{"compound": "TaSe2Cl2", "space_group": "#12", "method": "r2SCAN+rVV10", "density [g/cc]": 5.86, "E_hull (compound itself excluded from the hull) [meV atom⁻¹]": 57, "E_coh [eV per atom]": 4.38}
{"compound": "Sr2CuO2Br", "space_group": "#166", "method": "r2SCAN+rVV10", "density [g/cc]": 4.43, "E_coh [eV per atom]": 4.83}
{"compound": "YbOs2", "space_group": "#194", "system": "ISPIN = 1", "method": "r2SCAN", "density [g/cc]": 17.59, "E_coh [eV per atom]": 6.31, "DOS at EF [per eV per atom]": 1.438}
{"compound": "LiCo2P2", "space_group": "#139", "method": "r2SCAN", "density [g/cc]": 5.06, "E_hull (compound itself excluded from the hull) [meV atom⁻¹]": -11, "E_coh [eV per atom]": 4.18, "DOS at EF [per eV per atom]": 0.43}
{"compound": "Li2CoGa4", "space_group": "P4/mmm", "method": "r2SCAN", "density [g/cc]": 5.61, "E_coh [eV per atom]": 2.95, "DOS at EF [per eV per atom]": 0.42}
{"compound": "Ba2Cu3O4Br2", "space_group": "P4/mmm", "method": "r2SCAN+rVV10", "density [g/cc]": 4.95, "E_hull (compound itself excluded from the hull) [meV atom⁻¹]": 53, "E_coh [eV per atom]": 4.47, "DOS at EF [per eV per atom]": 0.11}
{"compound": "stibnite Sb2S3", "method": "r2SCAN+D4", "density [g/cc]": 4.53, "E_hull (compound itself excluded from the hull) [meV atom⁻¹]": -65, "experiment": "density 4610 kg/m³"}
{"compound": "V4NF5", "space_group": "C2", "method": "r2SCAN+U", "density [g/cc]": 4.26, "E_hull (compound itself excluded from the hull) [meV atom⁻¹]": 334}